DFT results

At the LAK on r2SCAN geometries level, a Ga atom (neighbours O at 1.85, 1.85, 1.86 and 1.88 Å; nearest metal Zn at 3.01 Å; 3.12 Å from the defect) at interstitial H (charge 0; as H on metal; nearest metals Zn at 1.7 Å, Zn at 1.9 Å, Ga at 3.1 Å, Zn at 3.4 Å and Ga at 3.6 Å) in amorphous gallium-zinc oxide (1:1 Ga:Zn) (remark: a learned potential made the glass; the structure isn't a minimum in HSE06; the isotropic part lacks core polarization; this form is never the stable one in HSE06) shows an isotropic component of the ⁶⁹Ga hyperfine coupling tensor of -53.2 MHz, a smallest-magnitude principal value of the ⁶⁹Ga hyperfine tensor of -51.8 MHz, a principal value of A(⁶⁹Ga) with the second-largest magnitude of -53.4 MHz and a gallium-69 principal hyperfine parameter A of largest magnitude of -54.2 MHz.

According to HSE06 on r2SCAN geometries, a Ga atom (neighbours O at 1.81, 1.81 and 1.83 Å; nearest metal Ga at 3.04 Å; 1.98 Å from the defect) with the most spin in its sphere at an O vacancy (charge +1; the missing O was bonded to 2 In and 1 Ga; nearest metals Ga at 2.0 Å, In at 2.1 Å, In at 2.2 Å, Ga at 3.7 Å and In at 3.7 Å) in amorphous indium-gallium oxide (1:1 In:Ga) (remark: not checked against measurements; a learned potential made the glass; this method's Ga and In couplings were 30 to 70% too small in two measured radicals; the isotropic part lacks core polarization; this form is never the stable one in HSE06) has an isotropic component of the ⁶⁹Ga hyperfine coupling tensor of 686 MHz, a smallest-magnitude principal value of the ⁶⁹Ga hyperfine tensor of 649 MHz, a principal value of A(⁶⁹Ga) with the second-largest magnitude of 651 MHz and a gallium-69 principal hyperfine parameter A of largest magnitude of 760 MHz.

According to LAK on r2SCAN geometries, a Ga atom (neighbours O at 1.82, 1.85 and 1.89 Å; nearest metal Zn at 2.71 Å; 1.74 Å from the defect) with the most spin in its sphere at an O vacancy (charge +1; the missing O was bonded to 1 In, 1 Ga and 1 Zn; nearest metals Ga at 1.7 Å, In at 2.2 Å, Zn at 3.0 Å, Zn at 3.4 Å and Zn at 3.8 Å) in amorphous InGaZnO4 of low density (5.24 g/cm³) (remark: not checked against measurements; a learned potential made the glass; the isotropic part lacks core polarization; this form is never the stable one in HSE06) has an isotropic component of the ⁶⁹Ga hyperfine coupling tensor of 1774 MHz, a smallest-magnitude principal value of the ⁶⁹Ga hyperfine tensor of 1699 MHz, a principal value of A(⁶⁹Ga) with the second-largest magnitude of 1702 MHz and a gallium-69 principal hyperfine parameter A of largest magnitude of 1921 MHz.

At the LAK on r2SCAN geometries level, a Ga atom (neighbours O at 1.83, 1.85, 1.86 and 1.90 Å; nearest metal Zn at 2.90 Å; 4.49 Å from the defect) at an O vacancy (charge +1; the missing O was bonded to 2 In, 1 Ga and 1 Zn; nearest metals In at 2.1 Å, Zn at 2.2 Å, In at 2.4 Å, Ga at 3.0 Å and Zn at 3.1 Å) in amorphous In-Ga-Zn-O (In:Ga:Zn = 1:3:2) (remark: not checked against measurements; a learned potential made the glass; the isotropic part lacks core polarization; this form is never the stable one in HSE06) shows an isotropic component of the ⁶⁹Ga hyperfine coupling tensor of 94.0 MHz, a smallest-magnitude principal value of the ⁶⁹Ga hyperfine tensor of 91.0 MHz, a principal value of A(⁶⁹Ga) with the second-largest magnitude of 91.0 MHz and a gallium-69 principal hyperfine parameter A of largest magnitude of 101 MHz.

According to HSE06 on r2SCAN geometries, a Ga atom (neighbours O at 1.79, 1.84, 1.87 and 1.87 Å; nearest metal Zn at 3.02 Å; 4.48 Å from the defect) at an O vacancy (charge +1; the missing O was bonded to 3 Ga; nearest metals Ga at 1.6 Å, Ga at 2.3 Å, Ga at 2.5 Å, Ga at 2.9 Å and Ga at 3.3 Å) in amorphous gallium-zinc oxide (5:1 Ga:Zn) (remark: not checked against measurements; a learned potential made the glass; it may ionize in a larger cell; this method's Ga and In couplings were 30 to 70% too small in two measured radicals; the isotropic part lacks core polarization; this form is never the stable one in HSE06) has an isotropic component of the ⁶⁹Ga hyperfine coupling tensor of 86.0 MHz, a smallest-magnitude principal value of the ⁶⁹Ga hyperfine tensor of 83.0 MHz, a principal value of A(⁶⁹Ga) with the second-largest magnitude of 83.0 MHz and a gallium-69 principal hyperfine parameter A of largest magnitude of 91.0 MHz.

At the HSE06 on r2SCAN geometries level, a Ga atom (neighbours O at 1.88, 1.90, 1.90 and 1.99 Å; nearest metal Ga at 2.76 Å; 2.0 Å from the defect) at an O vacancy (charge +1; the missing O was bonded to 3 Ga; nearest metals Ga at 1.7 Å, Ga at 2.0 Å, Ga at 2.8 Å, Ga at 3.1 Å and Ga at 3.4 Å) in amorphous form of Ga₂O₃ (remark: not checked against measurements; a learned potential made the glass; it may ionize in a larger cell; this method's Ga and In couplings were 30 to 70% too small in two measured radicals; the isotropic part lacks core polarization; this form is never the stable one in HSE06) shows an isotropic component of the ⁶⁹Ga hyperfine coupling tensor of 1166 MHz, a smallest-magnitude principal value of the ⁶⁹Ga hyperfine tensor of 1134 MHz, a principal value of A(⁶⁹Ga) with the second-largest magnitude of 1139 MHz and a gallium-69 principal hyperfine parameter A of largest magnitude of 1226 MHz.

At the LAK on r2SCAN geometries level, a Ga atom (neighbours O at 1.79, 1.84, 1.86 and 1.94 Å; nearest metal Ga at 2.83 Å; 4.41 Å from the defect) at an O vacancy (charge +1; the missing O was bonded to 2 In and 2 Ga; nearest metals Ga at 1.7 Å, In at 2.0 Å, In at 2.4 Å, Ga at 2.5 Å and Ga at 3.4 Å) in amorphous In-Ga oxide (In:Ga = 1:2) (remark: not checked against measurements; a learned potential made the glass; the isotropic part lacks core polarization; this form is never the stable one in HSE06) shows an isotropic component of the ⁶⁹Ga hyperfine coupling tensor of 52.3 MHz, a smallest-magnitude principal value of the ⁶⁹Ga hyperfine tensor of 49.9 MHz, a principal value of A(⁶⁹Ga) with the second-largest magnitude of 50.0 MHz and a gallium-69 principal hyperfine parameter A of largest magnitude of 57.1 MHz.

At the LAK on r2SCAN geometries level, a Ga atom (neighbours O at 1.85, 1.86 and 1.90 Å; nearest metal Zn at 3.08 Å; 2.06 Å from the defect) with the most spin in its sphere at an O vacancy (charge +1; the missing O was bonded to 1 In, 1 Ga and 1 Zn; nearest metals Ga at 2.1 Å, In at 2.1 Å, Zn at 2.5 Å, Zn at 3.2 Å and Ga at 3.4 Å) in amorphous In-Ga-Zn-O (In:Ga:Zn = 1:3:6) (remark: not checked against measurements; a learned potential made the glass; the isotropic part lacks core polarization; this form is never the stable one in HSE06) shows an isotropic component of the ⁶⁹Ga hyperfine coupling tensor of 2624 MHz, a smallest-magnitude principal value of the ⁶⁹Ga hyperfine tensor of 2554 MHz, a principal value of A(⁶⁹Ga) with the second-largest magnitude of 2555 MHz and a gallium-69 principal hyperfine parameter A of largest magnitude of 2764 MHz.

According to LAK on r2SCAN geometries, a Ga atom (neighbours O at 1.82, 1.89 and 1.91 Å; nearest metal Ga at 2.89 Å; 1.87 Å from the defect) with the most spin in its sphere at an O vacancy (charge +1; the missing O was bonded to 4 Ga; nearest metals Ga at 1.9 Å, Ga at 2.1 Å, Ga at 2.4 Å, Ga at 2.4 Å and Ga at 3.2 Å) in amorphous indium-gallium oxide (1:5 In:Ga) (remark: not checked against measurements; a learned potential made the glass; the isotropic part lacks core polarization; this form is never the stable one in HSE06) has an isotropic component of the ⁶⁹Ga hyperfine coupling tensor of 2595 MHz, a smallest-magnitude principal value of the ⁶⁹Ga hyperfine tensor of 2517 MHz, a principal value of A(⁶⁹Ga) with the second-largest magnitude of 2520 MHz and a gallium-69 principal hyperfine parameter A of largest magnitude of 2747 MHz.

According to LAK on r2SCAN geometries, a Ga atom (neighbours O at 1.85, 1.93, 1.97 and 1.99 Å; H at 1.95 Å; nearest metal Zn at 2.90 Å; 1.95 Å from the defect) at interstitial H (charge 0; as H on metal; nearest metals Zn at 1.7 Å, Ga at 1.9 Å, Ga at 2.7 Å, Zn at 2.9 Å and Ga at 2.9 Å) in amorphous gallium-zinc oxide (1:2 Ga:Zn) (remark: a learned potential made the glass; the structure isn't a minimum in HSE06; the isotropic part lacks core polarization; this form is never the stable one in HSE06) has an isotropic component of the ⁶⁹Ga hyperfine coupling tensor of -111 MHz, a smallest-magnitude principal value of the ⁶⁹Ga hyperfine tensor of -100 MHz, a principal value of A(⁶⁹Ga) with the second-largest magnitude of -115 MHz and a gallium-69 principal hyperfine parameter A of largest magnitude of -120 MHz.

At the r2SCAN level, a Ga atom (neighbours O at 1.87, 1.87 and 1.87 Å; nearest metal Ga at 2.90 Å; 1.61 Å from the defect) with the most spin in its sphere at an O vacancy (charge +1; the missing O was bonded to 2 Ga and 1 Zn; nearest metals Ga at 1.6 Å, Ga at 2.0 Å, Zn at 2.3 Å, Zn at 3.5 Å and Ga at 3.6 Å) in amorphous In-Ga-Zn-O (In:Ga:Zn = 1:1:2) (remark: not checked against measurements; a learned potential made the glass; this method's Ga and In couplings were 30 to 70% too small in two measured radicals; the isotropic part lacks core polarization; this form is never the stable one in HSE06) shows an isotropic component of the ⁶⁹Ga hyperfine coupling tensor of 1762 MHz, a smallest-magnitude principal value of the ⁶⁹Ga hyperfine tensor of 1693 MHz, a principal value of A(⁶⁹Ga) with the second-largest magnitude of 1694 MHz and a gallium-69 principal hyperfine parameter A of largest magnitude of 1899 MHz.

At the LAK on r2SCAN geometries level, a Ga atom (neighbours O at 1.81, 1.85, 1.90 and 1.92 Å; nearest metal Ga at 2.73 Å; 4.51 Å from the defect) at an O vacancy (charge +1; the missing O was bonded to 1 In and 2 Ga; nearest metals In at 1.7 Å, Ga at 2.0 Å, Ga at 2.0 Å, Ga at 3.6 Å and Ga at 3.8 Å) in amorphous In-Ga-Zn-O (In:Ga:Zn = 1:2:1) (remark: not checked against measurements; a learned potential made the glass; the isotropic part lacks core polarization; this form is never the stable one in HSE06) shows an isotropic component of the ⁶⁹Ga hyperfine coupling tensor of 41.3 MHz, a smallest-magnitude principal value of the ⁶⁹Ga hyperfine tensor of 39.5 MHz, a principal value of A(⁶⁹Ga) with the second-largest magnitude of 39.6 MHz and a gallium-69 principal hyperfine parameter A of largest magnitude of 45.0 MHz.